DFT results

tetragonal Cs2K2OBr2 in I4/mmm, tetragonal
functional: vdW-DF-C09
mean electron effective mass: 0.35 m_e

monoclinic La4O2TeS3 in Cm, monoclinic
functional: r²SCAN
mean electron effective mass: 0.52 m_e

orthorhombic In2TeS in Pmn2_1, orthorhombic
functional: PBEsol
remark: doubtful: the k-points may have missed a band edge, or a crossing of bands
mean electron effective mass: 0.24 m_e

orthorhombic Tl2SBr3Cl3 in Fmm2, orthorhombic
functional: PBEsol
mean electron effective mass: 0.40 m_e

tetragonal Cs2AsOF5 in I4mm, tetragonal
functional: r²SCAN
mean electron effective mass: 0.80 m_e

tetragonal Ca2Li2SeTeF2 in P4mm, tetragonal
functional: r²SCAN+rVV10
mean electron effective mass: 0.39 m_e

tetragonal MgZnSe2 in I-42d, tetragonal
functional: LDA
mean electron effective mass: 0.14 m_e

NbRhPb in F-43m
functional: LDA
mean electron effective mass: 0.19 m_e

monoclinic LaHTe2 in P2_1/m, monoclinic
functional: r²SCAN+D3(BJ)
mean electron effective mass: 0.88 m_e

tetragonal RaAuSeF in P4/nmm, tetragonal
functional: PBEsol
remark: doubtful: the gap is so narrow that the bands may be inverted
mean electron effective mass: 0.11 m_e

monoclinic CaMg5Se6 in C2/m, monoclinic
functional: PBEsol
mean electron effective mass: 0.34 m_e

orthorhombic AuGaTeSe in I2_12_12_1, orthorhombic
functional: HSE06
mean electron effective mass: 0.03 m_e